Calculations on the reaction O-H* + AlMe2(OiPr) → O-AlMe2* + iPrOH (first ligand exchange) on α-cristobalite SiO2(101) surface with 4.9 single silanol groups/nm² (1.63 nm² surface cell) with transition-state theory on rev-vdW-DF2//r2SCAN+rVV10 (remark: r2SCAN+rVV10 missed its lab check on barriers; the products lie above the transition state) yield a common logarithm of the rate coefficient in s⁻¹ for reaction from the adsorbed state at T = 100 °C of 11.7, a common logarithm of the rate coefficient in s⁻¹ for reaction from the adsorbed state at T = 200 °C of 11.8, a common logarithm of the rate coefficient in s⁻¹ for reaction from the adsorbed state at T = 300 °C of 11.9 and a common logarithm of the rate coefficient in s⁻¹ for reaction from the adsorbed state at T = 400 °C of 12.0. With rev-vdW-DF2, we obtain for an ordered monolayer of the phosphonic acid C8H19O3P (R-PO(OH)2 → RPO3H* + H*, R = octyl, H* on a surface anion) on bare anatase TiO2(101) (3.45 molecules per nm², 2 per cell) (remark: not checked against measurements) a SAM formation energy per molecule vs the unfunctionalized surface and gas-phase precursor (negative if exothermic) of -2.73 eV and an area-normalised energy of reaction between the uncoated substrate and the vapour (negative when exothermic) of -9.4 eV/nm². Calculations on pseudomorphic Pt on bare ZrN(100) with rev-vdW-DF2 (remark: the same calculation in r2SCAN+rVV10 missed its lab check on wetting; the program warned about an electronic state; includes a change of the substrate itself) yield an energy released per atom on forming the first monolayer from free gas-phase atoms (positive if exothermic) of 5.15 eV. With optB88-vdW//rev-vdW-DF2, we obtain for CO adsorbed on the Ru (10-11) facet (remark: the same calculation in rev-vdW-DF2 missed its lab check on binding energies) an adsorption Gibbs free energy ΔG_ads(T, p) at T = 200 °C and p = 10 Pa, harmonic approximation of -0.91 eV, an adsorption Gibbs free energy ΔG_ads(T, p) at T = 300 °C and p = 10 Pa, harmonic approximation of -0.68 eV and an adsorption Gibbs free energy ΔG_ads(T, p) at T = 400 °C and p = 10 Pa, harmonic approximation of -0.45 eV. With r2SCAN + T-matrix and Boltzmann transport, we obtain for a nickel-for-magnesium substitution (Ni_Mg) in rock-salt MgO (charge q = 0, 2S = 2, n_def = 1×10²⁰ cm⁻³) (remark: this method missed its lab check; leaves out scattering by the defect's spin or reorientation) an average phonon-defect scattering rate at 2 THz due to the mass difference only of 0.21 ns⁻¹, an average phonon-defect scattering rate at 3 THz due to the mass difference only of 1.5 ns⁻¹, an average phonon-defect scattering rate at 4 THz due to the mass difference only of 7.8 ns⁻¹, an average phonon-defect scattering rate at 6 THz due to the mass difference only of 150 ns⁻¹, an average phonon-defect scattering rate at 8 THz due to the mass difference only of 41 ns⁻¹ and an average phonon-defect scattering rate at 12 THz due to the mass difference only of 18 ns⁻¹. With rev-vdW-DF2//r2SCAN+rVV10, we obtain for the reaction O-H* + Sn(NMe2)4 → O-Sn(NMe2)3* + HNMe2 (first ligand exchange) on hydroxylated (0001) surface of wurtzite-type ZnO, bearing 5.6 bridging OH groups per square nanometre (surface cell area 1.08 nm²) (remark: r2SCAN+rVV10 missed its lab check on barriers; the polar slab has an unscreened field) a surface reaction barrier from the adsorbed reactant, E_act of 0.19 eV, an apparent activation energy (TS relative to the separated reactants) of -1.74 eV, a ΔE‡_rev (adsorbed products) of 0.47 eV and an overall energy barrier including desorption (largest rise from any state to a later one) of 0.67 eV. Calculations on one Ar atom in glassy Si3N4 with transition-state theory on r2SCAN+rVV10 (remark: not checked against measurements; a learned potential made the glass; uncertain by an order of magnitude or more; a real film may be far more permeable; in some cells a lower path may be missing, or the gas only turns or shifts at the saddle, or counted from a lower form of the glass) yield a log10 of the permeability coefficient in mol/(m·s·Pa) at infinite dilution and 25 °C, median over 5 simulation cells of -137.2, a log10 of the permeability coefficient in mol/(m·s·Pa) at infinite dilution and 200 °C, median over 5 simulation cells of -91.8, a log10 of the permeability coefficient in mol/(m·s·Pa) at infinite dilution and 400 °C, median over 5 simulation cells of -68.8 and a log10 of the permeability coefficient in mol/(m·s·Pa) at infinite dilution and 900 °C, median over 5 simulation cells of -45.6. With r2SCAN, we obtain for a free-standing 1.12 nm thick (111) film of AlRu (space group Pm-3m) (13 atomic layers, Al-terminated on both sides, ordered H adlayer of 6.5 atoms/nm² on the top surface, T = 300 K, transport along [10-1]) (remark: not checked against measurements) a ballistic conductance divided by width (Gb/W) of 11.6 G₀/nm, an area-normalized ballistic conductance of 0.806 ×10¹⁵ S/m², a ballistic conductance per area normalized to the bulk value of 0.592, a fraction of bulk conductivity at the same constant scattering time of 0.339 and a G_bal/G_bal,clean along the same crystal direction of 1.08.